With DFT-PBE, we obtain for GaAlO3 in No. 160 a lowest zone-center optical phonon frequency (negative if imaginary) of 170.2 cm-1.

Calculations on ThCr2Si2-type LaPd2As2 (-2% equibiaxial strain in (001)) with PET-OMAD-S (machine-learned potential) yield a lowest zone-center optical phonon frequency (negative if imaginary) of 63.95 cm-1.

Calculations on tetragonal ZrO2 (external pressure of 6 GPa) with DFT-PBEsol yield a lowest zone-center optical phonon frequency (negative if imaginary) of 146.2 cm-1, an orientationally averaged electronic relative permittivity εr,∞ of 5.630, an isotropically averaged refractive index n(λ → ∞) of 2.373 and a refractive index difference ne − no of -0.102. As measured, ZrO2 (baddeleyite, P21/c) at ambient pressure has a size of the birefringence of 0.07 (single crystal, at 589 nm). As measured, ZrO2 (tetragonal, P42/nmc) has a refractive index of 2.05 (film, visible region, approximate). As measured, ZrO2 (tetragonal, P42/nmc) at ambient pressure has an electronic permittivity of 4.9 (orientation average).

Calculations on HfZrO4 in No. 115 (external pressure of 12 GPa) with vdW-DF yield a lowest zone-center optical phonon frequency (negative if imaginary) of 110.5 cm-1.

Calculations on stannite Ag2ZnSnTe4 with DFT-PBE yield a lowest zone-center optical phonon frequency (negative if imaginary) of 30.93 cm-1.

With DFT-r2SCAN, we obtain for rock salt CsF in No. 225 ((001) in-plane biaxial strain of +3%, no out-of-plane cell relaxation) a lowest zone-center optical phonon frequency (negative if imaginary) of 93.21 cm-1.

Calculations on chalcopyrite CuInSe2 in No. 122 with MACE-MPA-0 (machine-learned potential) yield a lowest zone-center optical phonon frequency (negative if imaginary) of 56.17 cm-1.

With DFT-PBE, we obtain for Ni2InSb in No. 71 (external pressure of 8 GPa) a lowest zone-center optical phonon frequency (negative if imaginary) of 95.96 cm-1.

With PBE+D3(BJ), we obtain for CaSe2 in No. 139 ([001] axis strained uniaxially by +2%) a lowest zone-center optical phonon frequency (negative if imaginary) of 27.40 cm-1.

With EAM (force field), we obtain for CoPtAl2 in Fm-3m a lowest zone-center optical phonon frequency (negative if imaginary) of 129.0 cm-1.

With PET-OMAD-S+D3(BJ) (machine-learned potential), we obtain for Hf3SSe5 in No. 156 (external pressure of 4 GPa) a lowest zone-center optical phonon frequency (negative if imaginary) of 36.05 cm-1.

Calculations on Li3P in No. 191 with SevenNet-0 (machine-learned potential) yield a lowest zone-center optical phonon frequency (negative if imaginary) of 93.53 cm-1.

With DFT-r2SCAN, we obtain for SrPtSb in P-6m2 a lowest zone-center optical phonon frequency (negative if imaginary) of 74.67 cm-1.

With PET-OMAD-S (machine-learned potential), we obtain for tetragonal WSi2 in No. 139 ([110] axis strained uniaxially by -2.4%) a lowest zone-center optical phonon frequency (negative if imaginary) of 248.6 cm-1.

Calculations on KMgAs in No. 129 with DFT-PBEsol yield a lowest zone-center optical phonon frequency (negative if imaginary) of 100.5 cm-1.

Calculations on ReTaAs3 in No. 8 with SevenNet-l3i5 (machine-learned potential) yield a lowest zone-center optical phonon frequency (negative if imaginary) of 66.32 cm-1.